Computed values

Ru3Pt2 (C2/m) | r2SCAN meta-GGA | formation energy per atom: 0.03 eV atom⁻¹
Cu7PS6 (P2_13) | r2SCAN meta-GGA | formation energy per atom: -0.26 eV atom⁻¹